crystal, space group, theory, result
2H delafossite CuCoO2, -, "r²SCAN, with a whole hole", O K-edge XANES first-peak cross section (full core hole) 1.523 Mb; full-core-hole first-peak position in O 1s XAS 531.6 eV; energy of the first inflection in the oxygen K-edge XANES in the full core-hole (FCH) approximation 531.1 eV; energy of the strongest O K-edge peak (full core hole) 531.6 eV
IrP3O9, #9, "r²SCAN, with a whole hole", O K-edge XANES first-peak cross section (full core hole) 0.396 Mb; full-core-hole first-peak position in O 1s XAS 533.9 eV; energy of the first inflection in the oxygen K-edge XANES in the full core-hole (FCH) approximation 533.4 eV; energy of the strongest O K-edge peak (full core hole) 536.4 eV
TiRuO4, #65, "r²SCAN, with a whole hole", O K-edge XANES first-peak cross section (full core hole) 0.614 Mb